Al4Sb3Se (space group Cmmm) (constrained to the Sc4Sb3Se lattice) was studied in r2SCAN meta-GGA, where its DOS within ~0.2 eV of E_F equals 0.434 states/eV per atom.

SbInPAs (space group R3m) was studied in LDA+SOC, where its DOS within ~0.2 eV of E_F equals 0.176 states/eV per atom and its Fermi velocity averaged over the Fermi surface equals 3.862 10⁵ m/s.

Within BEEF-vdW, Cu7Rh (space group P2/m) is found to have a DOS within ~0.2 eV of E_F of 0.489 states/eV per atom.

AlNiIrCo (space group Pmmm) was studied in PBEsol+SOC, where its DOS within ~0.2 eV of E_F equals 1.233 states/eV per atom, its maximum local spin moment equals 1.028 μ_B and its maximum absolute local orbital moment equals 0.072 μ_B.

AgPt2La3Mg3 (space group P-62m) was studied in DFT (PBEsol), where its DOS within ~0.2 eV of E_F equals 0.732 states/eV per atom.

Within r2SCAN meta-GGA, Pt2Ta3ZrGe4 (space group Cm) (+1% [001] uniaxial strain) is found to have a DOS within ~0.2 eV of E_F of 0.341 states/eV per atom, a strain energy of 0.599 meV per atom and an axial stress under uniaxial loading (tensile positive) of 1.283 GPa.

Within DFT-LDA, Sn2Au2Co (space group P3m1) is found to have a DOS within ~0.2 eV of E_F of 0.466 states/eV per atom.

Within HSE03, Mn3Fe3Pt2Ni2 (space group P4mm) (at 1.5 GPa) is found to have a DOS within ~0.2 eV of E_F of 0.345 states/eV per atom, a spin polarisation of the electronic states near the Fermi level of -33.39 % and a maximum local spin moment of 4.066 μ_B.

Within DFT-LDA, AuNi4Hf (space group F-43m) is found to have a DOS within ~0.2 eV of E_F of 0.612 states/eV per atom.

Sb3AsSeS2 (space group Cm) (constrained to the Tl3AsSeS2 lattice) was studied in DFT-LDA, where its DOS within ~0.2 eV of E_F equals 0.297 states/eV per atom.

Zn4RhIrSr2 (space group Amm2) was studied in vdW-DF-cx, where its DOS within ~0.2 eV of E_F equals 0.496 states/eV per atom.

Ta2WVC4 (space group R-3m) was studied in DFT (PBEsol), where its DOS within ~0.2 eV of E_F equals 0.359 states/eV per atom.